formula, symmetry, system, theory, result
RbNH2SO3, Pbca, -, r²SCAN, D_calc 2.88 g/cc; E_compound − E_competing phases 64 meV per atom; cohesive energy 3.95 eV atom⁻¹
CaIn2Te, I4/mmm, substrate: InAs(001), r2SCAN+rVV10, lattice mismatch strain with the InAs(001) substrate at the best simple match 1.6 %; strain ε of the best symmetry-retaining coincidence lattice with InAs(001) 1.6 %; epitaxial strain on InAs(001) (best simple symmetry-preserving lattice match) 1.6 %; smallest commensurate supercell area on InAs(001) with strain ≤ 2% 18 Å²